First-principles data

## free-standing (011) slab of monoclinic (P21/c) HfO2 with 10 cation layers, bare
r2SCAN+rVV10 results
remark: the same calculation in HSE06 missed its lab check; the k-mesh can miss a band edge
ionisation energy (from the bulk band edge, mean of both faces): 6.36 eV

## free-standing (111) slab of polar orthorhombic (Pca21) Hf0.5Zr0.5O2 with 5 cation layers, polar axis c, Hf and Zr in alternate planes, with 3 NH3 taken up on each face per 45 Å² cell
one-shot HSE06 on r2SCAN+rVV10 orbitals and geometries results
remark: this method missed its lab check; sensitive to the arrangement of H; the k-mesh can miss a band edge
ionisation energy (from the bulk band edge, polarization's positive face): 4.68 eV
ionisation energy (from the bulk band edge, polarization's negative face): 6.02 eV

## a free-standing (111) film of 5 cation layers cut from polar orthorhombic (Pca21) ZrO2, polar axis c, at +1.5% biaxial strain, with 1 × (OH⁻ added on the positive face and H⁺ added on the negative face) per 47 Å² cell
one-shot HSE06 on r2SCAN+rVV10 orbitals and geometries results
remark: not checked against measurements; sensitive to the arrangement of H; the k-mesh can miss a band edge
ionisation energy (polarization's positive face): 7.26 eV
ionisation energy (polarization's negative face): 6.74 eV
electron affinity (polarization's positive face): 2.03 eV
electron affinity (polarization's negative face): 1.50 eV
calculated band gap (counting any surface states): 5.23 eV

## free-standing (100)-cut slab of CaF₂-type CeO2 (Fm-3m) containing 2 cation planes, bare
HSE06 on r2SCAN+rVV10 geometries results
remark: not checked against measurements; it may have no barrier to the lower form; only metastable; the k-mesh can miss a band edge
ionisation energy (face with the higher vacuum level): 7.16 eV
ionisation energy (face with the lower vacuum level): 7.11 eV
electron affinity (face with the higher vacuum level): 3.70 eV
electron affinity (face with the lower vacuum level): 3.65 eV
calculated band gap (counting any surface states): 3.46 eV